{"compound": "Bi/Sc co-doped BaTiO3 perovskite (1 Bi replacing Ba and 1 Sc replacing Ti per 8 f.u.)", "system": "one quasirandom cell at its zero-stress lattice parameters, R3m space group, pseudocubic axes ordered a ≤ b ≤ c", "method": "r2SCAN+rVV10", "remark": "not checked against measurements; includes local shifts around the defects", "site-averaged Ti polar displacement δa [Å]": 0.112, "avg. Ti polar shift ∥ b [Å]": 0.112, "mean Ti polar displacement along the c axis [Å]": 0.112}
{"compound": "rutile cell of 16 TiO2 formula units with 1 Ti replaced with Pb and 2 H inserted interstitially", "system": "space group P1, lowest-energy configuration sampled, fully relaxed at zero pressure, a ≤ b in the parent rutile frame", "method": "LDA", "remark": "not checked against measurements; the rutile cell can't hold a distortion that may lower it; undoped rutile TiO2 comes out much too soft; includes local shifts around the defects", "site-averaged Ti polar displacement δa [Å]": 0.000, "avg. Ti polar shift ∥ b [Å]": 0.024, "mean Ti polar displacement along the c axis [Å]": 0.002, "P_ion (formal charges) [μC cm⁻²]": 5.3}
{"compound": "Nd/Al co-doped SrTiO3 perovskite (3 Nd replacing Sr and 3 Al replacing Ti per 8 f.u.)", "system": "single stress-free SQS cell, P1, axes apc ≤ bpc ≤ cpc", "method": "PBEsol", "remark": "not checked against measurements; omits the quantum motion that keeps real SrTiO3 non-polar; includes local shifts around the defects", "site-averaged Ti polar displacement δa [Å]": 0.002, "avg. Ti polar shift ∥ b [Å]": 0.006, "mean Ti polar displacement along the c axis [Å]": 0.005}
{"compound": "rutile TiO2 with 1 B for Ti and 1 Ta for Ti in 16 formula units", "system": "lowest arrangement found, stress-free, space group P1, the ideal rutile cell's axes a ≤ b", "method": "r2SCAN+rVV10", "remark": "not checked against measurements; the rutile cell can't hold a distortion that may lower it; undoped rutile TiO2 comes out much too soft; includes local shifts around the defects", "site-averaged Ti polar displacement δa [Å]": 0.007, "avg. Ti polar shift ∥ b [Å]": 0.022, "mean Ti polar displacement along the c axis [Å]": 0.014}